Simulation summary

CsRuIr2As3 (space group C2/m), (010) face by the study of adsorption in BEEF-vdW (on RPBE's structures) -> BEEF-vdW ensemble spread in ΔE_ads(CO) 0.19 eV
ordered Mo4Ga1.25Al1.75B4 (space group Cmm2), (001) face, slab: large by the study of adsorption in BEEF-vdW (on RPBE's structures) -> BEEF-vdW ensemble spread in ΔE_ads(CO) 0.15 eV
Na2Nb4O5Cl2 (space group I4/mmm), (001) surface, slab: large by the study of adsorption in BEEF-vdW (on RPBE's structures) -> BEEF-vdW ensemble spread in ΔE_ads(CO) 0.18 eV
Nb3P2N2 (space group P-6m2), (0001) face, slab: large by the study of adsorption in BEEF-vdW (on RPBE's structures) -> BEEF-vdW ensemble spread in ΔE_ads(CO) 0.32 eV
KIrGe (space group P4/nmm), (001) face, slab: large by the study of adsorption in BEEF-vdW (on RPBE's structures) -> BEEF-vdW ensemble spread in ΔE_ads(CO) 0.14 eV
TlNi2S2 (space group I4/mmm), (001) face, slab: large by the study of adsorption in BEEF-vdW (on RPBE's structures) -> BEEF-vdW ensemble spread in ΔE_ads(CO) 0.25 eV